DFT results

AlBNP (space group P-6m2) (keeping the AlBNAs lattice) was studied in PBE+D3(BJ) (remark: without LO-TO splitting), where its ω_max(Γ) equals 914 cm^-1.
A nanosheet of SnS was studied in DFT-PBE, where its computed Eg^dir equals 1.379 eV.
WMoO6 (space group Amm2) (+1.5% [010] uniaxial strain) was studied in DFT-PBE (remark: without LO-TO splitting), where its ω_max(Γ) equals 946 cm^-1.
Within DFT-PBE, Ga2AsSb (space group Pmm2) (biaxial ε∥ = +2%, (001) plane) is found to have a length of lattice vector a of 4.325 Å, a b of 13.02 Å, a unit cell dimension c of 5.854 Å, a density ρ of 5.078 g/cm3, an average nearest-neighbor distance of 2.573 Å and a minimum distance from Sb to its nearest neighbors of 2.661 Å.
LiGaNCl (space group R3m) was studied in DFT-r2SCAN, where its computed E_gap equals 2.94 eV.
Within PET-OMat-S+D3(BJ) (machine-learned potential), Y2ScInN4 (space group R3m) is found to have a lowest zone-centre optic mode frequency (negative when imaginary) of 92.20 cm^-1.
Within PET-OMat-S (machine-learned potential), W3GaN (space group Pm-3m) (-2.4% [001] uniaxial strain) is found to have a strain-induced change in total energy of 13.26 meV/atom and a uniaxial stress (+ tensile, − compressive) of -12.71 GPa.
SiGeO4 (space group Cmmm) was studied in MACE-MPA-0 (machine-learned potential) (remark: without LO-TO splitting), where its ω_max(Γ) equals 859 cm^-1.